Crystal; Symmetry; Functional; Result
trigonal Zr₆CN (112̄4); P3̄1c; r²SCAN; work function Φ 3.15 eV
rhombohedral Sm₂Th₂UO₁₀; R3̄m; r²SCAN; bulk elastic modulus 184 GPa